formula	symmetry	theory	strain at the best match to Si(001) that keeps its symmetry [%]	smallest cell that fits Si(001) within 2% [Å²]	strain at the best simple match to Si(001) that keeps its symmetry [%]	strain at the best simple match to Si(001) [%]
CuN3	I41/amd	r²SCAN+rVV10	2.9	236	2.87	2.9